DFT results

With HSE06 on r2SCAN geometries, we obtain for an O atom (bonded to 2 Ga and 1 Zn at 1.83 to 1.89 Å) in a-InGaZnO₄ at a low density of 5.24 g/cm³ (no defects, quench #6) (remark: such values missed their lab check; a learned potential made the glass) a ¹⁷O quadrupole coupling C_Q (eQV_zz/h) of 5.93 MHz.